[optB88-vdW//r2SCAN+rVV10] bare TiN(100) surface, tricarbonyl(2,3-dimethylbutadiene)ruthenium adsorbed on a full inhibitor layer of acetylacetone (enol) (bound by Hacac → C5H7O2* + ½ H2; 3.4 per nm²), less one molecule per cell,, supercell area of 1.78 nm² (remark: not checked against measurements; its electronic state is in doubt): energy change on adsorption of the intact molecule (negative if bound) = -0.60 eV
[rev-vdW-DF2//r2SCAN+rVV10] amorphous SiO2 with 4.1 OH per nm², (cyclopentadienyl)tris(dimethylamido)hafnium adsorbed on a full inhibitor layer of butyltrihydroxysilane (bound by Si(nBu)(OH)3 + H* → SiC4H11O2* + H2O; 2.8 per nm²), 1.45 nm² cell (remark: not checked against measurements; one patch of a glass that a learned potential made; the slab has a lower form): energy change on adsorption of the intact molecule (negative if bound) = -0.88 eV
[rev-vdW-DF2//r2SCAN+rVV10] amorphous Si3N4 with 4.3 NH2 and 4.3 NH per nm², tricarbonyl(1,3-cyclohexadiene)ruthenium adsorbed on a full inhibitor layer of acetylacetone (enol) (bound by Hacac + NH2* → C5H7O2* + NH3; 3.4 per nm²), less one molecule per cell,, 1.16 nm² cell (remark: not checked against measurements; one patch of a glass that a learned potential made; the slab has a lower form): energy change on adsorption of the intact molecule (negative if bound) = -0.68 eV
[rev-vdW-DF2//r2SCAN+rVV10] clean (110) facet of W, tetrakis(dimethylamido)hafnium adsorbed on a full inhibitor layer of butylphosphonic acid (bound by BuPO3H2 → PC4H10O3* + ½ H2; 5.4 per nm²), less one molecule per cell,, supercell area of 1.48 nm² (remark: not checked against measurements; the reference layer relaxed to a lower form): energy change on adsorption of the intact molecule (negative if bound) = -0.61 eV
[optB88-vdW//r2SCAN+rVV10] clean (0001) facet of Ru, (ethylcyclopentadienyl)(pyrrolyl)ruthenium adsorbed on a full inhibitor layer of butanethiol (bound by BuSH → C4H9S* + ½ H2; 5.7 per nm²), supercell area of 1.57 nm² (remark: not checked against measurements): energy change on adsorption of the intact molecule (negative if bound) = -0.69 eV